Computed values

When Ge migration by the vacancy mechanism in zinc-blende GaAs (space group F-43m) (path: the lowest for long-range travel, on Ga's site, paired with a vacancy of Ga, charge -2) is calculated with DFT (PBEsol) (remark: the same calculation in r2SCAN missed its lab check), the activation volume for migration (positive when the barrier increases with pressure) is 1.7 Å3, the biaxial strain sensitivity of the activation energy for migration, (001) plane, tension positive, signed minimum over orientations is -60 meV/%, the highest slope of migration energy vs. tensile biaxial strain in the (001) plane among hop orientations is 95 meV/%, the (∂E_m/∂ε)_min over orientations, uniaxial stress along [110], tension positive is -62 meV/% and the upper limit over orientations of the slope of hopping barrier versus tensile strain, uniaxial loading along [110] is 102 meV/%. We ran RPBE + dilute-defect thermodynamics on a Li monovacancy (V_Li) in Al3Li (space group #221) (remark: the same calculation in r2SCAN missed its lab check on diffusion in compounds) and found that its effective formation energy at 300 °C in the stoichiometric crystal is 0.56 eV, its apparent activation energy of defect formation at 300 °C for a 0.2 at.% Al excess is 0.52 eV and its apparent activation energy of defect formation at 300 °C for a 0.2 at.% Li excess is 0.61 eV. We ran HSE06 hybrid DFT on a Mn-on-Ga substitution (Mn_Ga) in beta-gallium(III) oxide (space group #12) (lowest-energy configuration for each charge state) (remark: not checked against measurements) and found that its relaxation volume in charge state +1 with the Fermi level at the valence band maximum is -3.0 Å3 and its relaxation volume in charge state +1 with the Fermi level at the conduction band minimum is 4.4 Å3. When a vacancy of Si next to interstitial H in 3C-SiC (space group F-43m) (3C polytype, charge -1, spin 1, about C3v symmetry, nucleus: H with 1 C at 1.10 Å, part of the defect, 2.5 Å from the atom with the most spin) is calculated with HSE06 hybrid DFT, the isotropic hyperfine constant a of the ¹H nucleus is 0.33 MHz, the electron–nuclear dipolar coupling A_dip of ¹H (A∥ = A_iso + 2A_dip) is 0.47 MHz, the N↑ − N↓ in the atom's Voronoi cell is 0.035 electrons and the p-orbital spin population in the atom's PAW sphere is -0.001 electrons. We ran RPBE//rev-vdW-DF2 on Al(CH3CH(CH2)CH3)(CH2CHCH2) adsorbed on Al/Ni-terminated NiAl(110) (remark: the same calculation in rev-vdW-DF2 missed its lab check) and found that its formation energy referenced to solid Al and gas-phase CH4 and H2 is 6.42 eV. We ran r2SCAN on HSE06 geometries on a La-on-Zr substitution (La_Zr) in monoclinic zirconium dioxide (charge 0, spin 1/2, about C1 symmetry, nucleus: La with 7 O at 2.25 to 2.44 Å, part of the defect, 2.37 Å from the atom with the most spin) (remark: a lower, rearranged state exists) and found that its N↑ − N↓ in the atom's Voronoi cell is 0.024 electrons. When a surface O atom (bonded to Ga and In, and to Cl of the adsorbate; 0.1 Å above the adsorbate-free surface's top heavy atom) beside reacted ClF3 (split into ClF2 (on In and O) and F (on Zn)) on bare, unpassivated amorphous InGaZnO4 (at a coverage of 0.86/nm²) is calculated with r2SCAN ΔSCF on r2SCAN+rVV10 geometries (remark: its lab check passed, but had no case like this; one small patch, and a learned potential made the glass; other products may be lower), the initial-state contribution to the O 1s core-level shift relative to the substrate peak is 3.22 eV. When the elementary step SiHF3* + * → SiHF2* + F* on TaSi2(10-12) with Si termination is calculated with optB88-vdW//rev-vdW-DF2 (remark: the same calculation in rev-vdW-DF2 missed its lab check; a lower path, on which other bonds change too, may exist), the forward barrier E_a,fwd, referenced to the adsorbed reactant is 0.86 eV and the E_TS relative to the gas-phase reactant is 0.55 eV. We ran transition-state theory on rev-vdW-DF2//r2SCAN+rVV10 on methanesulfonic acid adsorbed on amorphous HfO2 film surface with an areal OH density of 6.7/nm² (cell footprint 1.19 nm², gas pressure set to 10 Pa) (remark: not checked against measurements; one patch of a glass that a learned potential made) and found that its log10 θ_mol,eq (fractional, non-reactive) at 250 °C is -4.0. We ran HSE06 ΔSCF on r2SCAN+rVV10 geometries on an O atom (in C4H12NOSi; bonded to H and Si; accepting an H bond from O, donating an H bond to O) of the adsorbed product of the step O-SiH2(NEt2)* + N2O → O-SiH(NEt2)(OH)* + N2 (earlier: SiH2(NEt2)2 binds at O-H and loses NEt2 as HNEt2) on hydroxylated α-cristobalite SiO2(101) (single silanols, 4.9 OH/nm²) (at a coverage of 0.61/nm²) (remark: not checked against measurements; the product may have lower forms) and found that its ΔBE(O 1s) vs. O bonded to N in N2O(g) is -3.49 eV. We ran DFT (PBEsol) on a random distribution of interstitial oxygen in titanium aluminide (space group #123) (11.8 defects per 100 lattice sites) and found that its density of states at the Fermi level is 0.71 states/(eV atom). When interstitial As (As_i) in rhombohedral BTO is calculated with r2SCAN meta-GGA, the nearest-neighbour distance d_NN of As (neighbour: O), charge +5 is 1.75 Å, the nearest-neighbour distance d_NN of As (neighbour: O), charge +3 is 1.76 Å, the nearest-neighbour distance d_NN of As (neighbour: O), charge +1 is 1.86 Å and the nearest-neighbour distance d_NN of As (neighbour: O), charge -1 is 1.75 Å. When LaCuSi (space group P63/mmc) (r2SCAN structure) is calculated with r2SCAN meta-GGA, the v_F (Fermi-surface average) is 4.45 ×10⁵ m/s. When gaseous AlCl2(NiPr2) (name: dichloro(diisopropylamido)aluminium) is calculated with r2SCAN-D4//ωB97X-D3(BJ) (remark: this method's mean absolute error is over its lab check's limit), the VIE is 8.18 eV. We ran scalar-relativistic r2SCAN on a single gas-phase pair of neutral Zr and Ba atoms (lowest-lying state found, unrestricted orbitals) and found that its number of spin-up minus spin-down electrons with the atoms 0.35 Å apart is 0.00, its number of spin-up minus spin-down electrons with the atoms 0.4 Å apart is 0.00, its number of spin-up minus spin-down electrons with the atoms 0.45 Å apart is 2, its number of spin-up minus spin-down electrons with the atoms 0.5 Å apart is 4, its number of spin-up minus spin-down electrons with the atoms 0.6 Å apart is 0.00 and its number of spin-up minus spin-down electrons with the atoms 0.8 Å apart is 2. We ran optB88-vdW//rev-vdW-DF2 on SiF3N(CH3)2* → N(CH3)2* + SiF3* on Si-terminated tetragonal WSi2(112) (remark: not checked against measurements) and found that its ΔE_rxn (species adsorbed separately) is -0.69 eV. We ran RPBE//r2SCAN+rVV10 on the etch step (*O)2(*SiF)SiF + F2(g) → (*O)2SiF2 + *SiF2 (F2 breaking the Si-Si dimer bond; O inserted in two of its back bonds) on silicon (100) surface in the 2×1 reconstruction with one fluorine atom at each end of every dimer (1.18 nm² surface cell) (remark: not checked against measurements) and found that its reaction energy from separated reactants to product is -7.82 eV. When a SiClF3 surface species on NiSi(010) with Ni and Si in the outermost layer (axis lengths b < a < c) is calculated with RPBE//rev-vdW-DF2 (remark: the same calculation in rev-vdW-DF2 missed its lab check), the adsorption energy (negative values indicate binding) is 0.16 eV and the formation energy ΔE_f with respect to gaseous HF, SiH4, HCl and H2 is -4.00 eV. When cyclo[CH(SiH3)CHCHCHCH] on Si-terminated tetragonal MoSi2(112) is calculated with r2SCAN+rVV10//rev-vdW-DF2 (remark: the same calculation in rev-vdW-DF2 missed its lab check on binding energies), the Gibbs free energy change on adsorption (harmonic) at 200 °C and 10 Pa is -0.37 eV, the Gibbs free energy change on adsorption (harmonic) at 300 °C and 10 Pa is -0.08 eV and the Gibbs free energy change on adsorption (harmonic) at 400 °C and 10 Pa is 0.20 eV. We ran RPBE//rev-vdW-DF2 on the elementary step SiCl3I* + * → SiCl2I* + Cl* on CoSi2(111) with Si termination (remark: not checked against measurements) and found that its ΔE_rxn (species adsorbed separately) is -0.40 eV. We ran LAK + Boltzmann transport with a constant mean free path on chromium tetraboride (space group #58) (geometry optimized at the r²SCAN level, axis convention c < a < b) (remark: not checked against measurements) and found that its Δρ_⊥/ρ_0 (orbital, averaged over three axes, Bλ = 100 T·nm) is 1.9 %, its Δρ_⊥/ρ_0 (orbital, averaged over three axes, Bλ = 1000 T·nm) is 67 %, its relative resistivity change from orbital motion in a longitudinal magnetic field, averaged over three axes at Bℓ = 100 T nm is 0.96 % and its relative resistivity change from orbital motion in a longitudinal magnetic field, averaged over three axes at Bℓ = 1000 T nm is 19 %. We ran PW6B95-D3(BJ)//ωB97X-D3(BJ) on the reactant complex (RC) of the oxidative addition IrCl(CO)2(g) + SiH2Cl2(g) → Ir(SiH2Cl)Cl2(CO)2(g) (multiplicity = 1) (remark: not checked against measurements) and found that its ΔH_298 with respect to the isolated reactants is -66.8 kJ/mol. When an ordered monolayer of the carboxylic acid C12H24O2 (R-COOH → RCOO* + H*, R = undecyl, H* on a surface anion) on pristine α-Al2O3(0001) (molecular coverage 3.41 nm⁻², 2 per periodic cell) is calculated with optB88-vdW on rev-vdW-DF2 geometries (remark: this kind of calculation missed its lab check; such changes were mostly too negative), the work function shift relative to the uncoated surface, from the vacuum potential step in the absence of band bending is -0.91 eV. When bis(ethylbenzene)molybdenum adsorbed on a full inhibitor layer of butanethiol (bound by BuSH → C4H9S* + ½ H2; 5.6 per nm²), less one molecule per cell, on bare TiN(100) (1.78 nm² cell) is calculated with r2SCAN+rVV10 (remark: its electronic state is in doubt; the reference layer relaxed to a lower form), the nearest-neighbor distance from the molecule's H to inhibitor C is 2.60 Å, the vertical distance of the precursor's Mo above the undisturbed layer's highest heavy atom is 3.0 Å and the net charge of the adsorbed molecule by Bader charge analysis is 0.19 e.